Computed values

When a Si dangling bond (backed by three Si) near the interface of HfSiO4 on Si(001) (0.6 Å into the Si from interface 1, the upper (001) face of Si against HfSiO4, total charge 0, reaction: Si• + H2S → Si-SH + H) is calculated with RPBE (remark: one path at one site in one model; the released atom ends up bonded, not free; an end point may not be fully relaxed; the path dips below its start; not checked against measurements), the formation energy of the initial state from the neutral dangling bond and gas-phase H₂S is 1.39 eV.
When C substituting for one Al atom at a depth of 2.9 Å in Al-terminated NiAl(100) is calculated with r2SCAN+rVV10 on rescaled rev-vdW-DF2 geometries (remark: the same calculation in rev-vdW-DF2 missed its lab check on pure metals; the clean slab may be magnetic; metastable, as a structure with a displaced host atom lies lower), the ΔE_sub for C replacing Al, with μ(C) = E(CH₄, gas) − 2 E(H₂, gas) and μ(Al) = E(solid Al) per atom is 5.36 eV.
We ran optB88-vdW//rev-vdW-DF2 on the splitting of surface-bound Ta(CH₃O)₄(NH₂) into surface-bound Ta(CH₃O)₄ and NH₂ on the nitrogen-terminated (101̄1) face of the epsilon phase of TaN (remark: this method puts whole depositions too far uphill; a bond is so stretched that an adsorbate may be little more than its pieces) and found that its reaction energy with each species adsorbed separately is -1.37 eV.
When an ordered monolayer of the alkyne C8H6 (R-C≡CH → RCC* + ½ H2, R = phenyl) on pristine Ag(111) (molecular coverage 3.47 nm⁻², 1 per periodic cell) is calculated with optB88-vdW on rev-vdW-DF2 geometries (remark: not checked against measurements), the SAM formation energy per molecule vs the unfunctionalized surface and gas-phase precursor (negative if exothermic) is -0.42 eV.
We ran PBEsol on r2SCAN geometries on Nb on Ti's site in amorphous Ti35Al15N50 (mean over sites) (remark: not checked against measurements; a learned potential made the glass; sites were chosen for an easy hop of the host's atom) and found that its Eb(solute–V_Ti), neighbouring pair, positive for attraction is 0.13 eV, its energy barrier for hopping into an adjacent Ti vacancy is 0.67 eV and its relative activation energy for vacancy hopping vs Ti (barrier difference less binding) is 0.02 eV.
When AlN in the flat-layer P6_3/mmc-type hexagonal structure (planarity imposed), with Zn on 16.7% and Si on 16.7% of cation sites (wz (0001) in-plane lattice, ε∥ = +2%, 1 SQS, Al₃₂Zn₈Si₈N₄₈) is calculated with HSE06 on r2SCAN+rVV10 geometries (remark: this method missed its lab check), the computed band gap (counting any defect levels) is 3.77 eV.
When a C atom (bonded to O and Co, and to O of the surface) of intact adsorbed dicobalt hexacarbonyl tert-butylacetylene on bare monoclinic HfO2(-111) (coverage 0.76 per nm²) is calculated with PBEsol ΔSCF on r2SCAN+rVV10 geometries (remark: its lab check passed, but had no case like this; at best metastable, as a reacted form is lower; less sure, as electrons probably drifted into a level that the hole pulls down), the C 1s binding energy (referenced to the vacuum level of the adsorbate-free surface, calibrated to one measured line) is 292.26 eV.
We ran HSE06 on vanadium at the Al position in GaAl₇N₈ [Cm] (ordered alloy, Wyckoff position 4b, coordinated by 4 N at an average distance of 1.89 Å) (remark: this method missed its lab check on levels) and found that its ZPL of the conduction-band-to-defect transition (initial charge state +1) is 2.97 eV, its reorganisation energy λ for electron capture by a centre of charge +1 is 0.80 eV, its ⟨ħω⟩ (e⁻ capture, initial q = +1) is 94 meV, its S (Huang–Rhys, lower bound) for e⁻ capture at q = +1 is 8.5, its classical barrier for nonradiative electron capture in the +1 charge state is 1.49 eV and its emission peak energy for radiative electron capture in charge state +1 is 2.18 eV.